Calculated properties

gaseous ZrEt, name: ethylzirconium
functional: ωB97M-V//ωB97X-D3(BJ)
remark: not checked against measurements
anion vertical electron detachment energy (VEDE): 0.67 eV

gaseous LaBr, name: lanthanum monobromide
functional: ωB97M-V//ωB97X-D3(BJ)
remark: not checked against measurements; spin-contaminated
anion vertical electron detachment energy (VEDE): 0.98 eV

gaseous ZnO, name: zinc monoxide
functional: CCSD(T)//ωB97X-D3(BJ)
remark: not checked against measurements
anion vertical electron detachment energy (VEDE): 2.37 eV

gaseous BCl3(NHMe2), name: trichloro(dimethylamine)boron
functional: CCSD(T)//ωB97X-D3(BJ)
remark: not checked against measurements; the ion is at best metastable
anion VDE (anion is a weakly bound complex of fragments): 1.95 eV

gaseous MnBr(CO)2, name: bromodicarbonylmanganese
functional: B2GP-PLYP-D3(BJ)//ωB97X-D3(BJ)
remark: not checked against measurements; a ground state's spin is unsure; spin-contaminated
anion vertical electron detachment energy (VEDE): 2.10 eV

gaseous AsI2, name: arsenic diiodide
functional: PBE0-D3(BJ)//ωB97X-D3(BJ)
remark: not checked against measurements; a ground state's spin is unsure; probably a little low, as the bonds to iodine come out too short
anion vertical electron detachment energy (VEDE): 2.00 eV

gaseous RuFCl3, name: trichlorofluororuthenium
functional: PBE0-D3(BJ)//ωB97X-D3(BJ)
remark: not checked against measurements
anion vertical electron detachment energy (VEDE): 4.56 eV

gaseous Mo(SiMe3)F5, name: pentafluoro(trimethylsilyl)molybdenum
functional: r2SCAN-D4//ωB97X-D3(BJ)
remark: not checked against measurements; lacks the spin-orbit correction
anion VDE (anion is a weakly bound complex of fragments): 3.22 eV

gaseous Hacnac, name: 4-methylamino-3-penten-2-one
functional: B2GP-PLYP-D3(BJ)//ωB97X-D3(BJ)
remark: not checked against measurements; more diffuse functions might bind the anion more; the ion is at best metastable
anion vertical electron detachment energy (VEDE): -0.02 eV

gaseous RhF, name: rhodium monofluoride
functional: r2SCAN-D4//ωB97X-D3(BJ)
remark: not checked against measurements; a ground state's spin is unsure; an electronic state is unsure; not a one-electron transition, so may not be a spectrum's first strong band
anion vertical electron detachment energy (VEDE): 1.57 eV

gaseous FeCpEt(CO), name: carbonyl(cyclopentadienyl)(ethyl)iron
functional: ωB97M-V//ωB97X-D3(BJ)
remark: not checked against measurements
VDE of the anion after isomerisation: 1.14 eV

gaseous InMe(NH3), name: ammine(methyl)indium
functional: CCSD(T)//ωB97X-D3(BJ)
remark: not checked against measurements; the ion is at best metastable
anion VDE (anion is a weakly bound complex of fragments): 0.25 eV

gaseous Cu(NMe2)2, name: bis(dimethylamido)copper
functional: B2GP-PLYP-D3(BJ)//ωB97X-D3(BJ)
remark: not checked against measurements
anion vertical electron detachment energy (VEDE): 2.23 eV

gaseous TaOI2, name: diiodooxotantalum
functional: PBE0-D3(BJ)//ωB97X-D3(BJ)
remark: not checked against measurements; a ground state's spin is unsure; probably a little low, as the bonds to iodine come out too short
anion vertical electron detachment energy (VEDE): 2.15 eV

gaseous SiH2Cl2, name: dichlorosilane (DCS)
functional: PBE0-D3(BJ)//ωB97X-D3(BJ)
remark: not checked against measurements
anion vertical electron detachment energy (VEDE): 2.59 eV

gaseous CoCl(CO)3, name: tricarbonylchlorocobalt
functional: B2GP-PLYP-D3(BJ)//ωB97X-D3(BJ)
remark: not checked against measurements; spin-contaminated
anion vertical electron detachment energy (VEDE): 1.99 eV